{"formula": "LiHgBiF6", "sg": "P3", "xc": "SevenNet-l3i5 (machine-learned potential)", "remark": "without LO-TO splitting", "top optical phonon [cm-1]": 420}
{"formula": "Br6 Ra2 Sr1", "sg": "P-62m, No. 189", "xc": "AM05", "volume [Å³/atom]": 33.6}
{"formula": "H6 Li2 Mg1 Zn1", "sg": "R3, No. 146", "xc": "r2SCAN", "static permittivity": 14.0}
{"formula": "PbSiO4", "sg": "P2/c", "xc": "r2SCAN", "volume [Å³/atom]": 10.5}